We ran MACE-MPA-0 (machine-learned potential) on a neutral iridium vacancy (VIr) in Mo5RuIrAl (Pmm2) (32-atom supercell, elemental reference states) and found that its formation energy is 2.90 eV.
When the point defect Te<sub>In</sub><sup>×</sup> (site 1 of 2) in NiIn<sub>2</sub>Te<sub>4</sub> (I-4, no. 82) (35-atom cell, μ<sub>i</sub> = μ<sub>i</sub>(pure element)) is calculated with PET-OMat-S (machine-learned potential), the formation energy is 1.15 eV.
When a neutral Cu-on-Ni antisite (5-fold site) in Ca2Ni3CuGa4 (P-4m2) (30-atom cell, from the pure elements) is calculated with HSE06 (remark: doubtful: it includes the strain energy of another functional's geometry), the formation energy is 0.43 eV.
We ran SevenNet-l3i5 (machine-learned potential) on the point defect Pd<sub>In</sub><sup>×</sup> (site 2 of 2) in Mg<sub>12</sub>PdIn<sub>3</sub> (P4/mmm, no. 123) (32-atom cell, μ<sub>i</sub> = μ<sub>i</sub>(pure element)) and found that its formation energy is -0.72 eV.
We ran vdW-DF on a neutral V vacancy (next to 3 S and 3 Se) in WVS3Se (P3m1) (36-atom cell, from the pure elements) (remark: doubtful: it includes the strain energy of another functional's geometry) and found that its formation energy is 3.74 eV.
When the point defect Va<sub>Nb</sub><sup>×</sup> (site 1 of 3) in Nb<sub>5</sub>Ir<sub>7</sub> (Pmm2, no. 25) (supercell size: 24 atoms, chemical potential limit: Ir-rich) is calculated with HSE06 (remark: doubtful: it includes the strain energy of another functional's geometry), the formation energy is 1.30 eV.
We ran vdW-DF2 on the point defect Va<sub>O</sub><sup>×</sup> (site 3 of 3) in HfGe<sub>3</sub>O<sub>8</sub> (C2/m, no. 12) (36-atom cell, μ<sub>i</sub> = μ<sub>i</sub>(pure element)) (remark: doubtful: it includes the strain energy of another functional's geometry) and found that its formation energy is 4.39 eV.
We ran r2SCAN-L on the point defect Va<sub>Se</sub><sup>×</sup> (site 2 of 3) in Pt<sub>2</sub>Se<sub>3</sub> (C2/m, no. 12) (supercell size: 30 atoms, chemical potential limit: Se-rich) (remark: doubtful: it includes the strain energy of another functional's geometry) and found that its formation energy is 1.72 eV.
We ran r²SCAN on a neutral Mg vacancy (site 3 of 4) in Mg3Y2 (P4/mmm) (40-atom cell, Y-rich) and found that its formation energy is 1.16 eV.
When the point defect Va<sub>Mn</sub><sup>×</sup> (site 2 of 2) in Mn<sub>4</sub>AuC<sub>2</sub>As (P-6m2, no. 187) (32-atom cell, μ<sub>i</sub> = μ<sub>i</sub>(pure element)) is calculated with SevenNet-0 (machine-learned potential), the formation energy is 1.36 eV.
When the point defect H<sub>i</sub><sup>×</sup> in Au<sub>8</sub>In<sub>3</sub> (C2/m, no. 12) (supercell size: 33 atoms, chemical potential limit: In-rich) is calculated with PBEsol, the formation energy is 0.76 eV.
We ran SevenNet-l3i5 (machine-learned potential) on the point defect Va<sub>O</sub><sup>×</sup> (site 1 of 2) in Ca<sub>2</sub>ZnO<sub>3</sub> (Immm, no. 71) (30-atom cell, μ<sub>i</sub> = μ<sub>i</sub>(pure element)) and found that its formation energy is 5.35 eV.
When the point defect Va<sub>Nb</sub><sup>×</sup> (site 2 of 5) in Nb<sub>14</sub>FePt (P4/mmm, no. 123) (32-atom cell, μ<sub>i</sub> = μ<sub>i</sub>(pure element)) is calculated with SevenNet-0 (machine-learned potential), the formation energy is 2.54 eV.
When a neutral Ni vacancy (site 2 of 2) in Ni3O4 (Cmmm) (28-atom cell, O-rich) is calculated with r²SCAN (remark: doubtful: the cells may be in different spin or electronic states, so their differences needn't come from the stated change), the formation energy is -5.74 eV.
When the point defect Va<sub>Zr</sub><sup>×</sup> (site 2 of 2) in Zr<sub>2</sub>TiGeO<sub>8</sub> (Cmm2, no. 35) (24-atom cell, μ<sub>i</sub> = μ<sub>i</sub>(pure element)) is calculated with PBEsol, the formation energy is 15.67 eV.
When the point defect Va<sub>P</sub><sup>×</sup> in ZrCo<sub>4</sub>P<sub>2</sub> (P4<sub>2</sub>/mnm, no. 136) (28-atom cell, μ<sub>i</sub> = μ<sub>i</sub>(pure element)) is calculated with r²SCAN (remark: doubtful: it includes the strain energy of another functional's geometry), the formation energy is 3.47 eV.
We ran PET-OMat-S+D3(BJ) (machine-learned potential) on the point defect Va<sub>Se</sub><sup>×</sup> (site 3 of 9) in Hf<sub>4</sub>ZrSSe<sub>9</sub> (P3m1, no. 156) (45-atom cell, μ<sub>i</sub> = μ<sub>i</sub>(pure element)) and found that its formation energy is 3.38 eV.
We ran HSE06 on the point defect Va<sub>Ir</sub><sup>×</sup> (site 1 of 3) in Sr<sub>2</sub>Ir<sub>4</sub>InGe<sub>3</sub> (P-4m2, no. 115) (30-atom cell, μ<sub>i</sub> = μ<sub>i</sub>(pure element)) (remark: doubtful: it includes the strain energy of another functional's geometry) and found that its formation energy is 1.73 eV.
When the point defect Va<sub>P</sub><sup>×</sup> (5-fold site) in Sc<sub>3</sub>Rh<sub>7</sub>P<sub>4</sub> (C2/m, no. 12) (28-atom cell, μ<sub>i</sub> = μ<sub>i</sub>(pure element)) is calculated with PBEsol, the formation energy is 3.61 eV.
We ran MACE-MPA-0 (machine-learned potential) on the point defect Ru<sub>Ta</sub><sup>×</sup> in TaRu<sub>5</sub>Al<sub>4</sub> (P4/mmm, no. 123) (40-atom cell, μ<sub>i</sub> = μ<sub>i</sub>(pure element)) and found that its formation energy is 1.68 eV.
When the point defect Rh<sub>Ti</sub><sup>×</sup> in HfTiRh<sub>6</sub> (P4/mmm, no. 123) (32-atom cell, μ<sub>i</sub> = μ<sub>i</sub>(pure element)) is calculated with SOGGA11 (remark: doubtful: it includes the strain energy of another functional's geometry), the formation energy is 2.65 eV.
We ran PBEsol on the point defect Va<sub>Ni</sub><sup>×</sup> in Mg<sub>2</sub>NiAl<sub>3</sub> (P6<sub>3</sub>/mmc, no. 194) (36-atom cell, μ<sub>i</sub> = μ<sub>i</sub>(pure element)) and found that its formation energy is 2.33 eV.
When the point defect Va<sub>In</sub><sup>×</sup> (next to 6 Ag and 6 In) in Au<sub>3</sub>Ag<sub>7</sub>In<sub>2</sub> (P3m1, no. 156) (48-atom cell, μ<sub>i</sub> = μ<sub>i</sub>(pure element)) is calculated with MACE-MPA-0 (machine-learned potential), the formation energy is 0.00 eV.
When the point defect Cu<sub>Nb</sub><sup>×</sup> in NbCu<sub>2</sub> (P6<sub>3</sub>/mmc, no. 194) (supercell size: 36 atoms, chemical potential limit: Cu-rich) is calculated with r2SCAN+SOC (remark: doubtful: it includes the strain energy of another functional's geometry), the formation energy is 0.24 eV.